MnPd4 (Cmmm) | r2SCAN meta-GGA | net magnetization: 1.06 μB per atom
CsSnSe$_{3}$ (cesium tin selenide) (P-1, #2) | r2SCAN+rVV10 | calculated E$_{g}$ (direct): 1.63 eV
NaBa4Al2B8O18Cl3 (P42nm) | PBEsol, at the ground state's structure | Ce(III) 5d level depth below E$_{C}$ (est.): 1.58 eV
L12 Pt$_{3}$Fe(111) surface (Pm-3m, #221) | r2SCAN meta-GGA (remark: on (111), S next to Fe and Pt, H to Pt) | final-state energy for H$_{2}$S dissociation onto adjacent sites (r2SCAN): -2.19 eV